First-principles data

rev-vdW-DF2 run on cluster of 4 Sb atoms on a 4H-SiC(0001) surface whose top-layer Si atoms are each terminated by a single H, most favorable adsorption geometry found, cluster unreacted with the surface (remark: the same calculation in r2SCAN+rVV10 missed its lab check) finished: cluster binding energy per atom with respect to atoms in vacuum (> 0 if bound) = 2.52 eV, fragmentation energy, N → 2 + 2 atoms, both fragments adsorbed = 2.98 eV